DFT results

a-Al2O3/ML-WSe2, Al atom (bonded to 4 O at 1.71 to 1.89 Å; 1.7 Å from the defect's centre; 2.0 Å into the amorphous Al2O3 from the interface) at an O dangling bond (backed by two Al) (charge -1; 1.3 Å into the amorphous Al2O3 from the interface) in a stack / PBEsol ΔSCF on HSE06+D3(BJ) geometries (remark: atoms' shifts narrowly missed their lab check; one small model of the interface; the frozen core made Al's shifts 12% off in test molecules) / Al 2p BE shift vs. the same atom without the defect -1.12 eV / initial-state part of the defect-induced Al 2p BE shift (same atom, with vs. without the defect) -1.09 eV / contribution of final-state screening to the aluminum 2p XPS shift compared with the same atom without the defect -0.03 eV
HZO (HfZrO4) [Pc, monoclinic], N interstitial, total spin moment of 0 μB in the -1 charge state and 1 μB in the -2 charge state / HISS (remark: one charge is never the lowest (negative U); the host also self-traps holes; such values missed their lab check) / FWHM at 0 K of the luminescence from hole capture by a centre of charge -2 0.75 eV
bare Pt(111), ordered monolayer of the sulfonic acid C18H38O3S (R-SO3H → RSO3* + ½ H2, R = octadecyl) / r2SCAN+rVV10 on rev-vdW-DF2 geometries (remark: this kind of calculation missed its lab check; at one density or more, includes a rearrangement of the surface) / coverage Γ of lowest E per molecule (tested at 3.75, 4.28 and 5) 4.28 molecules/nm²
a free-standing (001) film of 6 cation layers cut from β (C2/m) Ga2O3, indexed on a 12.2 × 3.0 × 5.8 Å cell, at -2% biaxial strain, bare / r2SCAN+rVV10 (remark: this method missed its lab check) / cation layer 1–2 spacing change vs. bulk (layer 1 at surface, avg. of both sides) 2.6 % / cation layer 2–3 spacing change vs. bulk (layer 1 at surface, avg. of both sides) 1.5 % / cation layer 3–4 spacing change vs. bulk (layer 1 at surface, avg. of both sides) -0.1 %
gas-phase electron-impact dissociative ionization e + LaCl3(CO) → LaCl3⁺ + CO + 2e / PBE0-D3(BJ)//ωB97X-D3(BJ) (remark: not checked against measurements) / reaction threshold energy from thermochemistry at 0 K 10.43 eV
otherwise clean GaN(10-10) with one Si placed in the nearest top site of like kind that is not bonded to the site, reaction CH3* + H* → CH4(g) (recombinative desorption) at two bonded surface atoms (Ga-CH3 and N-H), slab model with a 1.32 nm² lateral cell / r2SCAN+rVV10 / ΔE_ZPE of activation -0.15 eV / zero-point correction to ΔE_rxn, to the separated products -0.08 eV
6-atom Nb cluster on clean W2N(001) in the tetragonal β-Mo2N structure type, minimum-energy configuration found, non-reacted with the surface / r2SCAN+rVV10 (remark: this method missed its lab check; a larger cell may hold a lower, longer shape; rests on an intact structure that is metastable against reacting with the surface; the program warned about an electronic state; the slab's magnetism may be an artefact; the surface is metastable, as it has a lower form) / E_detach (one atom to an isolated adatom) 0.87 eV
gas-phase dissociative ionization e⁻ + Mn(OH)(hfac) → Mn(hfac) + OH⁺ + 2 e⁻, hfac: hexafluoroacetylacetonato / ωB97M-V//ωB97X-D3(BJ) (remark: not checked against measurements) / reaction threshold energy from thermochemistry at 0 K 17.36 eV
cubic boron arsenide, Ge_i migration, path: the lowest for long-range travel, charge 0 / DFT (r2SCAN) (remark: not checked against measurements) / migration barrier Em 2.02 eV / migration volume (positive if pressure raises the barrier) -3.2 Å^3 / minimum ∂Em/∂ε_biax over orientations, (001) plane, tensile strain positive -46 meV/% / strain derivative of the migration barrier for biaxial strain in the (001) plane (tensile positive), maximum over orientations 164 meV/% / min. dE_m/dε over orientations (uniaxial stress ∥ [110], tensile ε > 0) -86 meV/% / upper limit over orientations of the slope of hopping barrier versus tensile strain, uniaxial loading along [110] 130 meV/%
a-ZrF4, reaction Zr* + 4 F* + Ga(NMe2)3(g) → Zr vacancy + ZrF3(NMe2)(g) + GaF(NMe2)2(g) at a top Zr atom (originally bonded to 6 F), periodic surface cell, 1.39 nm² in area / RPBE//r2SCAN+rVV10 (remark: r2SCAN+rVV10 missed its lab check on which materials etch; one site of one small amorphous model) / overall ΔE per removed atom 1.62 eV
amorphous InGaZnO4 of low density (5.53 g/cm³), O atom (bonded to 4 In; 2.54 Å from the defect) at an O vacancy (charge 0; the missing O was bonded to 2 In and 2 Ga; nearest metals Ga at 1.8 Å, In at 1.9 Å, Ga at 2.4 Å, In at 2.6 Å and Ga at 3.4 Å) / DFT (r2SCAN) (remark: such values missed their lab check; a learned potential made the glass) / NQCC C_Q for ¹⁷O -1.77 MHz / quadrupolar asymmetry 0.65
Al(CH3CH(CH2)CH3)3 adsorbed on Al/Sc-terminated Al3Sc(111) precovered with 2.0 (MeCp) per nm², slab area 2.03 × 10⁻¹⁴ cm² per cell / rev-vdW-DF2 (remark: this method missed its lab check on clean surfaces; it binds differently on the clean surface) / ΔΔE_ads vs. clean surface (positive = weaker binding) 0.23 eV
amorphous AlOF, ligand transfer F* + AlCl2(CH3) → Cl* + AlFCl(CH3), which hands Cl to a top Al atom (originally bonded to 4 F and 2 O), 1.39 nm² cell / RPBE//r2SCAN+rVV10 (remark: r2SCAN+rVV10 missed its lab check on barriers; a lower path may exist; one site of one small amorphous model; the barrier may be largely the molecule's release from another site; the starting site has a lower form) / energy barrier from the adsorbed state 1.93 eV / transition state energy with respect to the separated reactants 1.50 eV / Ea,rev (from the adsorbed products) 1.21 eV
V_O–H pair near the orthorhombic Hf0.5Zr0.5O2(100)/amorphous SiO2 heterointerface, 1.9 Å from interface 1 on the amorphous SiO2 side / hybrid DFT (HSE06) (remark: one site in one model; shallow levels aren't counted; the passivant doesn't stay bonded at the defect; a nearby site is lower; a lower state of another sort isn't counted) / favored charge state at EF = EV of orthorhombic Hf0.5Zr0.5O2 3 e / favoured charge state with the Fermi level at the conduction band edge of orthorhombic Hf0.5Zr0.5O2 -1 e
GaP (F-43m) with Se on 3.12% of the P sites (7.7×10²⁰ cm⁻³), periodic array of neutral dopants, at the undoped r2SCAN lattice / DFT (r2SCAN) (remark: the same calculation in HSE06 missed its lab check) / SOC-induced change in the optical effective mass (undoped host, rigid-band approximation, same electron concentration) 0.0 %
B_Mo substitutional defect in amorphous MoN, mean across local environments, one per site / DFT (r2SCAN) (remark: not checked against measurements; a learned potential made the glass; the glass settled further at some sites) / E_sub with μ_B and μ_Mo set to the bulk elements 0.92 eV